r2SCAN+D3(BJ)-ATM run on rhombohedral Ti₅Al₂C₂N (R3̄m), neutral vacancy on the nitrogen sublattice (V_N), pure-element reservoirs, 40-atom supercell finished: formation energy E_f = 5.1 eV